reaction MoO2(CH3)Cl* + H* → MoO2Cl* + CH4* on the Mo(110) surface
functional: rev-vdW-DF2
remark: this method puts whole depositions too far uphill
energy of reaction with all species adsorbed separately: 0.41 eV

the reaction cyclo[C(CH(CH3)2)CHCH2C(CH3)CHCH]* → cymene* + H* on Ru(10-11), cymene: p-cymene
functional: r²SCAN+rVV10//rev-vdW-DF2
remark: not checked against measurements
energy of reaction with all species adsorbed separately: -0.88 eV